Calculated properties

| crystal | symmetry | functional | shear modulus [GPa] | Young's modulus [GPa] | Poisson ratio | density [g/cm³] | hydrostatic bulk modulus [GPa] | universal anisotropy index |
|---|---|---|---|---|---|---|---|---|
| Ca2ZrIr4Ge3 | P-4m2 | r²SCAN | 54.3 | 144 | 0.33 | 10.3 | 141 | 0.33 |